DFT results

crystal & space group & method & result \\
\hline
CaBi2InO6 & R3 & r2SCAN meta-GGA & band gap pressure coefficient 25.3 meV/GPa; calculated V(dE_g/dV) -2.82 eV; calculated dE_g^dir/d ln V -0.95 eV; slope of ln(magnetic moment) vs. ln(volume) 0.14; bulk modulus 112 GPa \\
V3Pd4 & P6/mmm & r2SCAN meta-GGA & minimum V–V interatomic distance 2.40 angstrom; minimum Pd–Pd interatomic distance 2.41 angstrom \\